formula  symmetry  method  result
C9H11AlN2  C2/m  r²SCAN+rVV10  mean Bader charge (N) -1.02 e; mean Bader charge (H) 0.02 e; mean Bader charge (Al) 2.43 e; mean Bader charge (C) -0.07 e
KNaPuCl6  P-31c  r²SCAN+U  mean Bader charge (K) 0.89 e; mean Bader charge (Na) 0.89 e; mean Bader charge (Pu) 2.32 e; mean Bader charge (Cl) -0.68 e
Er2S3  P21/m  r2SCAN  mean Bader charge (Er) 1.98 e; mean Bader charge (S) -1.32 e
La2Rh3Ge5  Ibam, No. 72  r2SCAN  mean Bader charge (La) 1.55 e; mean Bader charge (Rh) -0.79 e; mean Bader charge (Ge) -0.15 e
Pt8Al2Si  C2/m, No. 12  r2SCAN  mean Bader charge (Pt) -0.78 e; mean Bader charge (Al) 2.23 e; mean Bader charge (Si) 1.79 e
Cs3LiCo2Br8  P-3m1, No. 164  r²SCAN+U+rVV10  mean Bader charge (Cs) 0.86 e; mean Bader charge (Li) 0.92 e; mean Bader charge (Co) 1.08 e; mean Bader charge (Br) -0.71 e
Hf4Ru7Si6  Im-3m, No. 229  r2SCAN  mean Bader charge (Hf) 1.81 e; mean Bader charge (Ru) -0.85 e; mean Bader charge (Si) -0.22 e
Ra2Cu(OH)6  P21/c, No. 14  r²SCAN+U  mean Bader charge (Ra) 1.68 e; mean Bader charge (Cu) 1.17 e; mean Bader charge (O) -1.31 e; mean Bader charge (H) 0.56 e
CrSnF4  C2/c  r²SCAN+U  mean Bader charge (Cr) 1.61 e; mean Bader charge (Sn) 1.59 e; mean Bader charge (F) -0.80 e
KCaAcBr6  P-31c, No. 163  r²SCAN+rVV10  mean Bader charge (K) 0.86 e; mean Bader charge (Ca) 1.56 e; mean Bader charge (Ac) 2.18 e; mean Bader charge (Br) -0.77 e
KLuZnS3  Cmcm, No. 63  r2SCAN  mean Bader charge (K) 0.85 e; mean Bader charge (Lu) 2.00 e; mean Bader charge (Zn) 0.85 e; mean Bader charge (S) -1.23 e
La2Cu2O5  P-1  r²SCAN+U  mean Bader charge (La) 2.12 e; mean Bader charge (Cu) 1.13 e; mean Bader charge (O) -1.30 e
HgI2Cl8  C2/c, No. 15  r²SCAN+rVV10  mean Bader charge (Hg) 0.93 e; mean Bader charge (I) 1.16 e; mean Bader charge (Cl) -0.41 e
Ba2PtZn3Ga4  P-4m2, No. 115  r2SCAN  mean Bader charge (Ba) 1.24 e; mean Bader charge (Pt) -1.14 e; mean Bader charge (Zn) -0.23 e; mean Bader charge (Ga) -0.17 e
YMoC2  Pnma, No. 62  r2SCAN  mean Bader charge (Y) 1.82 e; mean Bader charge (Mo) 1.41 e; mean Bader charge (C) -1.62 e
K3BiPu3Se8  R-3m  r²SCAN+rVV10  mean Bader charge (K) 0.81 e; mean Bader charge (Bi) 1.14 e; mean Bader charge (Pu) 1.78 e; mean Bader charge (Se) -1.11 e
Ca7Mg  I4/mmm, No. 139  r2SCAN  mean Bader charge (Ca) 0.33 e; mean Bader charge (Mg) -2.29 e
Ca2ZnSn  Fm-3m  r2SCAN  mean Bader charge (Ca) 1.33 e; mean Bader charge (Zn) -0.78 e; mean Bader charge (Sn) -1.88 e
LaRh6In5  Cmmm  r2SCAN  mean Bader charge (La) 1.32 e; mean Bader charge (Rh) -0.71 e; mean Bader charge (In) 0.59 e
Ti2CuAl  P4/mmm, No. 123  r2SCAN  mean Bader charge (Ti) 0.97 e; mean Bader charge (Cu) -1.14 e; mean Bader charge (Al) -0.81 e
La8Ag2C  C2/m, No. 12  r2SCAN  mean Bader charge (La) 0.62 e; mean Bader charge (Ag) -1.47 e; mean Bader charge (C) -2.00 e
NaHoPd6O8  Pm-3  r2SCAN  mean Bader charge (Na) 0.89 e; mean Bader charge (Ho) 2.18 e; mean Bader charge (Pd) 0.84 e; mean Bader charge (O) -1.02 e
Sr2Ti2O5  Cmmm, No. 65  r²SCAN+U  mean Bader charge (Sr) 1.57 e; mean Bader charge (Ti) 1.91 e; mean Bader charge (O) -1.39 e
Gd5Au2Sb  I4/mcm, No. 140  r2SCAN  mean Bader charge (Gd) 1.19 e; mean Bader charge (Au) -1.96 e; mean Bader charge (Sb) -2.04 e